Simulation summary

crystal, space group, system, functional, result
orthorhombic BaLaNi10 intermetallic, "Pmmm, #47", -, r²SCAN, nearest-neighbour spacing d(Ni–Ni) 2.41 Å; nearest-neighbour bond length d(La–Ni) 2.85 Å; nearest-neighbour bond length d(Ba–Ni) 2.95 Å
monoclinic LiGd2RhO6 (lithium gadolinium rhodium oxide), "P21/c, #14", 155Gd Mössbauer spectrum, r²SCAN, δ(Gd) relative to the SmPd3 source 0.52 mm/s; electric quadrupole interaction parameter eQV_zz for gadolinium -5.75 mm/s; zz component of the Gd electric-field-gradient tensor in its principal axis system -13.1 ×10²¹ V/m²; EFG asymmetry (Gd) 0.40
tetragonal V7Os intermetallic, "I4/mmm, #139", -, r²SCAN, average net Bader charge per V atom 0.32 e; average net Bader charge per Os atom -2.22 e
orthorhombic Sc2FeIrGa4 intermetallic, "Amm2, #38", -, r²SCAN, magnetic moment 0.00 μB per atom
Zr2NiIr, Amm2, -, r²SCAN, zz component of the Ni electric-field-gradient tensor in its principal axis system 3.95 ×10²¹ V/m²; EFG asymmetry (Ni) 0.43; magnitude of CQ(Ni) 15.5 MHz; frequency of the uppermost Ni NQR line 7.98 MHz
tetragonal Zr6MnAg intermetallic, "I4/mmm, #139", -, r²SCAN, magnetic moment 0.00 μB per atom
rhombohedral Ag5In intermetallic, "R32, #155", -, r²SCAN, computed Eg 0.00 eV
tetragonal YPtIn6 intermetallic, "P4/mmm, #123", -, r²SCAN, dip position in the reflection spectrum 690 nm; reflectance at the dip 61 %